DFT results

compound, space group, system, theory, calculated direct band gap [eV]
ScInAlN3, P3m1, (0001)-plane biaxial strain: +1%, GW (G0W0 from r2SCAN), 3.563
Au3PS4, Pmn21, -, HSEsol, 2.279